DD-PBE0 on HSE06 geometries gives interstitial Fe in diamond cubic Si (Fd-3m) (charge 0, spin 1, about Td symmetry, nucleus: Si with 4 Si at 2.35 to 2.38 Å and 1 Fe at 2.74 Å, 2.74 Å from the atom with the most spin, mean of 6 alike) (remark: the isotropic part lacks core polarization) an isotropic hyperfine interaction with the ²⁹Si nucleus of -6.42 MHz and an axial spin-dipolar term b of the ²⁹Si A-tensor (A∥ = a_iso + 2b) of 0.86 MHz.
DFT-HSE06 gives the hydrogen–oxygen complex (H_i–O_i) in 4H-SiC (4H polytype, charge 0, spin 1/2, about C1 symmetry, nucleus: Si with 3 C at 1.83 to 1.89 Å and 1 O at 1.87 Å, with the most spin) (remark: this charge is never the stable one; the isotropic part lacks core polarization) an isotropic hyperfine interaction with the ²⁹Si nucleus of -40.0 MHz and an axial spin-dipolar term b of the ²⁹Si A-tensor (A∥ = a_iso + 2b) of -25.4 MHz.